DFT results

Task: estimate the r2SCAN result for TaMn₆Ir₆ (Cmmm).
Answer: mass density 14.93 g/cm3, cohesive energy Ec 5.88 eV per atom and total density of states (TDOS) at EF 0.476 per eV per atom